formula, symmetry, system, theory, remark, ΔHf [eV atom⁻¹]
Tl₂PbO₃, Cmcm, -, r²SCAN, -, -0.75
GaAl₂N₃, Cm, Cm order with 44% unlike pairs, revPBE+D3, doubtful: it includes the strain energy of another functional's geometry, -1.03
Ti₃NbCo₈, R3m, -, vdW-DF, doubtful: it includes the strain energy of another functional's geometry, -0.22
Zn₅S₄Se, Imm2, -, GGA-PBEsol, -, -0.78